{"formula": "H2O2 on AlN(0001), top Al atoms three-quarters NH2-terminated and one-quarter NH3-terminated", "case": "intact molecule, surface coverage 1.00 nm^-2", "xc": "RPBE-D3//r2SCAN+rVV10", "remark": "not checked against measurements; the slab has an unscreened polarization field", "adsorption energy (negative if bound) [eV]": -0.47}
{"formula": "reaction CHI2(g) + e⁻ → CHI⁺(g) + I⁻(g) + e⁻", "xc": "ωB97M-V//ωB97X-D3(BJ)", "remark": "not checked against measurements", "thermochemical threshold energy at 0 K [eV]": 8.11}